monoclinic Ge8Si7C in No. 8, -1.6% axial strain in the [001] direction | PBE+D3 | calculated band gap 0.00 eV